DFT results

formula, case, functional, remark, "integrated IR absorption intensity per cell, summed over both in-plane polarisations [km/mol]"
Q³ α-cristobalite SiO2(101) surface (4.9 SiOH nm⁻²), "band of the antisymmetric deformation of CH3 bonded to Si (6 modes per cell) at the reacting site before the step O-SiMe3* + GaMe3 → O-GaMe2* + SiMe4 (earlier: SiMe3(NMe2) binds at O-H and loses NMe2 as HNMe2), in-plane cell area of 1.6 nm²", DFT-PBEsol, "not checked against measurements; rough, from few k-points", 6.4